Computed values

GaAl₂P₂As(11-20) surface (P3m1, #156), thickness t = 7.8 Å / PBE / electron affinity χ: 4.10 eV
TiO2-II (Pbcn), (001) surface, 7.3 Å film / HSE06 / electron affinity χ: 4.02 eV; vs expt.: TiO2 (rutile, P42/mnm): electron affinity = 4 eV (single crystal, derived from Au barrier height, assuming effective mass 9 m0, Au Schottky barrier)
PdTa2N3Br3 (Cm), sheet, 1 layer / LDA (remark: doubtful) / electron affinity χ: 5.54 eV
YScInN₃(010) surface (Imm2, #44), thickness t = 4.7 Å / PW91 / electron affinity χ: 2.24 eV
Ge₂Si₅C(100) surface (I-4, #82), thickness t = 10.5 Å / SCAN / electron affinity χ: 4.50 eV
InGaAs₂(11-20) surface (P3m1, #156), thickness t = 8.4 Å / HSE06+D3(BJ) / electron affinity χ: 3.75 eV
MgO (magnesium oxide), thin (110)-oriented layer, thickness ~7 Å, Zn replacing the outermost Mg atoms / HSE06@PBE / electron affinity χ: 4.45 eV
low cristobalite (silica), (110) surface, thickness t = 10.5 Å / HSE06@PBE / electron affinity χ: 2.86 eV; vs expt.: SiO2 (amorphous): electron affinity = 0.9 eV (300 K, approximate)
CrSBr (chromium sulfide bromide) (Pmmn, #59), two-dimensional structure, 1L / rVV10 / electron affinity χ: 5.42 eV
Sb2Se3 (Pnma), sheet, 2 layers / HSE06@PBE / electron affinity χ: 4.03 eV; vs expt.: Sb2Se3 (Pnma): electron affinity = 4.15 eV
AlN, sheet / PBE+D3 / electron affinity χ: 2.41 eV
bulk Janus 3R-MoSSe, two-dimensional structure, 3 ML / PBE+D3(BJ) (remark: doubtful) / electron affinity χ: 3.57 eV
zinc-blende gallium antimonide(110) surface (F-43m, #216), thickness t = 6.5 Å / HSE06 / electron affinity χ: 4.56 eV; vs expt.: electron affinity = 4.06 eV (single crystal, (110) face, photoelectric threshold minus gap)
gamma-yttrium disilicate(010) surface (P2₁/c, #14), thickness t = 10.8 Å / PBEsol / electron affinity χ: 2.31 eV
Cr₄SO₃Br₄, two-dimensional structure / PBEsol (remark: doubtful) / electron affinity χ: 5.10 eV
ilmenite-type magnesium titanate(0001) surface, thickness t = 9.2 Å / PBEsol / electron affinity χ: 2.31 eV